Calculated properties

When a surface Mo atom (bonded to H and 10 Mo, and to C of the adsorbate; level with the adsorbate-free surface's top heavy atom) beside intact adsorbed butanal on bare Mo(110) (coverage 0.89 per nm²) is calculated with r²SCAN on r²SCAN+rVV10 geometries, the ground-state QTAIM charge of Mo is 0.13 e and the Bader charge on core-ionised Mo, counting the hole's positive charge is -0.31 e.